Simulation summary

Compound	Space group	Method	ΔE<sub>mix</sub> vs. I-42m Ag<sub>2</sub>HgBr<sub>4</sub> and I-42m Ag<sub>2</sub>CdBr<sub>4</sub> [meV atom⁻¹]
Ag<sub>4</sub>CdHgBr<sub>8</sub>	Amm2	HSE06	0.032